First-principles data

LiAgRuCl6 [#163] by r²SCAN => ab-plane hole mass 3.2 m0, c-axis hole mass mh,c 3.7 m0
Rb3LiCo2Br8 [#164] by r²SCAN+U+rVV10 => ab-plane hole mass 4.0 m0, c-axis hole mass mh,c 19 m0
Na2LiBe2H7 [#113] by r²SCAN => ab-plane hole mass 7.9 m0, c-axis hole mass mh,c 0.90 m0
Ba4Ge2Te5Se3 [#1] by r²SCAN+rVV10 => effective hole mass along a direction 4° from the a axis 0.23 m0, hole effective mass mh* at 4° from the b* axis 1.4 m0, hole eff. mass (3° from c) 1.8 m0
CaAg2NpS4 [#119] by r²SCAN => ab-plane hole mass 0.49 m0, c-axis hole mass mh,c 18 m0
SrIn4S7 [#59] by r²SCAN+rVV10 => m*h,a 0.61 m0, c-axis hole mass mh,c 2.2 m0, mh* (∥ b) 3.9 m0
ZrTa(PO4)3 [#161] by r²SCAN => ab-plane hole mass 6.2 m0, c-axis hole mass mh,c 5.4 m0
K2CaGeCl6 [#146] by r²SCAN+rVV10 => ab-plane hole mass 2.0 m0, c-axis hole mass mh,c 1.9 m0
Ag2CuBr3 [#156] by r²SCAN+rVV10 => ab-plane hole mass 1.3 m0
Ba2YMnS5 [#36] by r²SCAN+rVV10 => m*h,a 2.5 m0, mh* (∥ b) 8.9 m0, c-axis hole mass mh,c 17 m0
KLiPbS2 [#12] by r²SCAN+rVV10 => mh* (6° from a*) 1.8 m0, mh* (∥ b) 2.1 m0, hole eff. mass (6° from c) 4.3 m0
SrSbO2Cl [#63] by r²SCAN => m*h,a 1.1 m0, c-axis hole mass mh,c 3.8 m0
KH2PO3S [#8] by r²SCAN => mh* (∥ b) 6.5 m0, hole mass along an axis tilted 5° from [10−1] 7.4 m0, hole effective mass along [101] 8.9 m0
Cu2CdSn3S8 [#166] by r²SCAN => ab-plane hole mass 0.79 m0, c-axis hole mass mh,c 5.5 m0
C24H36N2O6S2 [P-1] by r²SCAN+rVV10 => m*h,a 6.0 m0
Cu6NbVSe8 [#111] by r²SCAN => ab-plane hole mass 0.63 m0, c-axis hole mass mh,c 1.7 m0
C12H6F2N2O4Zn [#43] by r²SCAN+rVV10 => c-axis hole mass mh,c 13 m0, m*h,a 13 m0, mh* (∥ b) 16 m0
LiCe2N3 [Immm] by r²SCAN => mh* (∥ b) 0.49 m0, m*h,a 2.3 m0, c-axis hole mass mh,c 2.4 m0
K3TlBe2F8 [#164] by r²SCAN => ab-plane hole mass 12 m0
Cs2AsH [#63] by r²SCAN+rVV10 => mh* (∥ b) 1.7 m0, c-axis hole mass mh,c 2.8 m0, m*h,a 2.9 m0
Ag3SF [#146] by r²SCAN => ab-plane hole mass 1.6 m0, c-axis hole mass mh,c 1.0 m0
Cs2CdCl3F [#71] by r²SCAN+rVV10 => mh* (∥ b) 0.96 m0, c-axis hole mass mh,c 17 m0, m*h,a 24 m0
AgNbMoO6 [#163] by r²SCAN => ab-plane hole mass 1.4 m0, c-axis hole mass mh,c 0.74 m0
Cs3K2InCl6 [#12] by r²SCAN+rVV10 => mh* (∥ b) 2.1 m0, c-axis hole mass mh,c 3.2 m0